DFT results

compound; case; functional; remark; infrared intensity (per cell, summed over both in-plane directions) [km/mol]
otherwise hydrogen-terminated Si(110) surface; band of the Ge-H stretch of GeH bonded to Ge and two Si (one mode per cell) at the reacting site before the step Cl* + H* → HCl(g) (at two bonded surface atoms (Ge-Cl and Ge-H)), supercell cross-section 1.3 nm²; DFT (PBEsol); "not checked against measurements; rough, from few k-points"; 130